DFT results

Task: estimate the DFT-HSE06 result for natisite-type Na2TiGeO5.
Answer: calculated widest band gap in the vicinity of the Fermi level 5.372 eV and calculated energy of the lowest unoccupied state relative to the highest occupied state 5.372 eV

Task: estimate the DFT-HSE06 result for Mn(Cu) in wurtz-stannite MgCu2SiSe4 (1 in 8).
Answer: calculated widest band gap in the vicinity of the Fermi level 1.485 eV, calculated energy of the lowest unoccupied state relative to the highest occupied state 0.188 eV, net μ_spin per cell 4 Bohr magnetons and largest local magnetic moment (spin contribution) 4.349 Bohr magnetons

Task: estimate the mTASK result for Ta2O5 (space group #65).
Answer: calculated widest band gap in the vicinity of the Fermi level 3.356 eV and calculated energy of the lowest unoccupied state relative to the highest occupied state 3.356 eV
In the lab, Ta2O5 (phase not stated) shows a band gap of 4.0 eV.

Task: estimate the HSE06+D3(BJ) result for BiSb3Se4Te2 (space group P1).
Answer: calculated widest band gap in the vicinity of the Fermi level 0.645 eV and calculated energy of the lowest unoccupied state relative to the highest occupied state 0.645 eV

Task: estimate the DFT-HSE06 result for Ge(P) in In2Al2PAs3 (space group #115) (1 in 4).
Answer: calculated widest band gap in the vicinity of the Fermi level 1.054 eV, calculated energy of the lowest unoccupied state relative to the highest occupied state 0.000 eV and largest local magnetic moment (spin contribution) 0.214 Bohr magnetons

Q: What does DFT-HSE06 give for V(Zr)[0] (8-fold site) in Zr3SiO8 (space group #121) (24-atom cell)?
A: The calculated widest band gap in the vicinity of the Fermi level is 3.871 eV, the calculated energy of the lowest unoccupied state relative to the highest occupied state is 0.000 eV, the net μ_spin per cell is 2 Bohr magnetons and the largest local magnetic moment (spin contribution) is 0.418 Bohr magnetons.

Task: estimate the DD-RSH-CAM result for CdZn5S2Se4 (space group #1).
Answer: calculated widest band gap in the vicinity of the Fermi level 2.886 eV and calculated energy of the lowest unoccupied state relative to the highest occupied state 2.886 eV

Q: What does DD-RSH-CAM give for Rh substituting for Mg in zinc-blende MgSe (space group F-43m) (6.25% Rh)?
A: The calculated widest band gap in the vicinity of the Fermi level is 3.701 eV, the calculated energy of the lowest unoccupied state relative to the highest occupied state is 3.701 eV, the net μ_spin per cell is 3 Bohr magnetons and the largest local magnetic moment (spin contribution) is 2.140 Bohr magnetons.
Measurements on undoped MgSe (zinc blende, F-43m) find a band gap of 4.05 eV (300 K).

Task: estimate the DFT-HSE06 result for a neutral Li interstitial in Fr2LiInCl6 (space group Fm-3m) (30-atom cell).
Answer: calculated widest band gap in the vicinity of the Fermi level 3.592 eV and calculated energy of the lowest unoccupied state relative to the highest occupied state 0.000 eV

Q: What does DD-RSH-CAM give for FeWO4Cl (space group #129) (remark: not the ground state)?
A: The calculated widest band gap in the vicinity of the Fermi level is 4.953 eV, the calculated energy of the lowest unoccupied state relative to the highest occupied state is 4.953 eV and the largest local magnetic moment (spin contribution) is 4.356 Bohr magnetons.

Task: estimate the DFT (LDA) result for V(Al)[0] (site 5 of 7) in Al7P2As5 (space group #8) (42-atom cell).
Answer: calculated widest band gap in the vicinity of the Fermi level 1.309 eV and calculated energy of the lowest unoccupied state relative to the highest occupied state 0.000 eV

Q: What does HISS give for V(Cs)[0] in Cs2SiH6 (space group #225) (36-atom cell)?
A: The calculated widest band gap in the vicinity of the Fermi level is 3.676 eV, the calculated energy of the lowest unoccupied state relative to the highest occupied state is 0.000 eV, the net μ_spin per cell is 1 Bohr magnetons and the largest local magnetic moment (spin contribution) is 0.035 Bohr magnetons.